Computed values

## MoW2O9 (Cmmm)
r²SCAN results
cell length a: 7.383 Å
unit-cell parameter b: 12.78 Å
cell length c: 3.795 Å
D_calc: 5.638 g cm⁻³
average nearest-neighbor distance: 1.898 Å

## Rb2Au2I5Cl (Cm), biaxial ε_∥ = -3%, (100) plane
r²SCAN results
cell length a: 13.61 Å
unit-cell parameter b: 7.794 Å
cell length c: 8.371 Å
D_calc: 5.388 g cm⁻³
average nearest-neighbor distance: 2.766 Å
shortest Cl–neighbor distance in the first coordination shell: 2.357 Å